Crystal	Space group	Method	Remark	Calculated E_g^dir [eV]
monoclinic Ge2BiSbTe5	#8	DFT (LDA)	doubtful: the cell's symmetry or starting geometry may have kept it from a lower structure	0.203